We ran DFT (PBEsol) on Ba3La4O9 (R3) (remark: doubtful) and found that its hole mass (harmonic mean over directions) is 2.199 m_e.
We ran SevenNet-l3i5 (machine-learned potential) on nitrogen incorporated on the oxygen sublattice (N_{O}) in pinchite (Cl2Hg5O4) (1/16 substitution) and found that its substitution energy is 2.96 eV.
We ran vdW-DF3-opt1 on CaIn2Ir4Ge4 (I-42m) (remark: doubtful: it includes the strain energy of another functional's geometry) and found that its energy of formation is -0.46 eV per atom.
We ran DFT (PBEsol) on an Ir4NiW5(110) slab (P4/mmm) (5.8 Å thick film) and found that its work function is 4.79 eV.
When a neutral barium vacancy (V_{Ba}) in Ba2GaPd4Sb3 (P-4m2) (relative to the pure elements, supercell of 30 atoms) is calculated with vdW-DF-cx (remark: doubtful: it includes the strain energy of another functional's geometry), the defect formation energy is 4.50 eV.
We ran DFT-LDA on neutral antisite indium on the gallium sublattice (In_{Ga}) (next to 2 P and 2 Sb) in Ga2InP2Sb (Cm) (relative to the pure elements, supercell of 36 atoms) (remark: doubtful: it includes the strain energy of another functional's geometry) and found that its defect formation energy is 0.28 eV.
We ran mTASK on Al2As3Ga3P2 (Cm) and found that its theoretical widest gap near the Fermi level is 2.425 eV and its theoretical gap between filled and empty levels is 2.425 eV.
When zinc incorporated on the palladium sublattice (Zn_{Pd}) in L12 Pd3Sn (Pm-3m) (1/24 substitution) is calculated with DFT-LDA, the theoretical gap between filled and empty levels is 0.000 eV.
We ran MACE-MPA-0 (machine-learned potential) on N8Sc5Ti3 (R-3m) and found that its elastic constant C44 is 161.8 GPa and its Poisson's ratio (Hill average) is 0.205.
When a neutral Ti vacancy in HfTiP (P31m) (27-atom cell) is calculated with rev-vdW-DF2, the density of states within about 0.4 eV of the Fermi level is 0.597 states/eV per atom.
We ran DFT (PBEsol) on gold incorporated on the nickel sublattice (Au_{Ni}) in Co2NiRb2S4 (Fmmm) (1/4 substitution) and found that its net spin moment of the cell is 7 μB and its largest spin moment on one atom is 0.879 μB.
We ran HSE03 on Cd2Cu3Si (P63/mmc) and found that its theoretical band gap is 0.00 eV.
We ran DFT (PBEsol) on the (101) surface of LaRhAsF (P4/nmm) (3.6 Å film) and found that its density of states within about 0.2 eV of the Fermi level is 0.277 states/eV per atom.
When CsRb3Pd2H4 (Amm2) is calculated with MACE-MPA-0 (machine-learned potential), the energy of formation is -0.25 eV per atom.
We ran DFT (PBEsol) on a CTaTiZn(11-20) slab (R3m) (9.2 Å thick film) and found that its surface energy is 2.47 J/m².
When a neutral Zn vacancy in SrZn2F6 (C2/m) (36-atom cell) is calculated with RS-DDH, the theoretical widest gap near the Fermi level is 6.347 eV, the theoretical gap between filled and empty levels is 0.000 eV and the largest spin moment on one atom is 0.283 μB.
We ran MACE-MPA-0 (machine-learned potential) on the (110) surface of RhPt4Al5 (P4/m) (14.3 Å film) and found that its surface energy is 1.62 J/m².
We ran SevenNet-l3i5 (machine-learned potential) on a F6KOs(11-20) slab (R-3) (7.5 Å thick film) (remark: doubtful) and found that its surface energy is 0.13 J/m².
When C7Ge2HfSi4 (Cm) is calculated with r2SCAN meta-GGA, the density is 5.359 g/cm³, the mean distance to the nearest neighbour is 1.913 Å, the lattice constant a is 23.13 Å, the lattice constant b is 3.179 Å, the lattice constant c is 4.467 Å and the β of the conventional cell is 101.1 °.
We ran r2SCAN meta-GGA on phosphorus incorporated on the nitrogen sublattice (P_{N}) in rock salt CeN (x_P = 12.5%) and found that its density of states within about 0.4 eV of the Fermi level is 1.429 states/eV per atom.
We ran BEEF-vdW on hafnium incorporated on the titanium sublattice (Hf_{Ti}) in Co3CuTaTi (R3m) (1/4 substitution) (remark: doubtful: it includes the strain energy of another functional's geometry) and found that its substitution energy is -0.25 eV.
When Br3Ca3Sb (Pm-3m) is calculated with SevenNet-0 (machine-learned potential), the longitudinal speed of sound in a polycrystal is 3.918 km/s, the transverse speed of sound in a polycrystal is 2.018 km/s and the elastic Debye temperature is 209.3 K.
We ran rev-vdW-DF2 on GeILa (P-3m1) and found that its density of states within about 0.4 eV of the Fermi level is 0.325 states/eV per atom.
When scandium incorporated on the iron sublattice (Sc_{Fe}) (next to 4 Fe and 4 Ge) in inverse Heusler CoFe2Ge (1/16 substitution) is calculated with DFT (PBEsol), the density of states within about 0.4 eV of the Fermi level is 0.670 states/eV per atom, the spin polarisation near the Fermi level is -21.69 %, the net spin moment of the cell is 39.82 μB and the largest spin moment on one atom is 2.675 μB.